Calculated properties

A pair made of Al-site La and the Cu interstitial (La_Al–Cuᵢ) in corundum (Al₂O₃) (charge +3, spin 1, about C1 symmetry, nucleus: Cu with 6 O at 1.87 to 1.93 Å and 1 Al at 2.27 Å, part of the defect and with the most spin) was studied in DD-PBE0 on HSE06 geometries, where its spin density integrated over the atom's Voronoi cell equals 1.045 electrons.
Within HSE06, Si-site Os (Os_Si) in beta-N₄Si₃ (P6₃/m, no. 176) (charge +2, spin 1, about Cs symmetry, nucleus: Si with 4 N at 1.70 to 1.79 Å, 3.17 Å from the atom with the most spin) (remark: the ground state is unsure) is found to have a spin density integrated over the atom's Voronoi cell of 0.005 electrons, a s contribution to the site's PAW-sphere spin magnetisation of 0.001 electrons, a spin-up minus spin-down p occupation in the atom's PAW sphere of 0.003 electrons and a d-orbital spin population in the atom's PAW sphere of 0.002 electrons.